When the (010) surface of orthorhombic MnFe2Co2 (space group Imm2, no. 44) (thickness t = 6.9 Å) is calculated with r2SCAN meta-GGA, the calculated E_gap is 0.00 eV.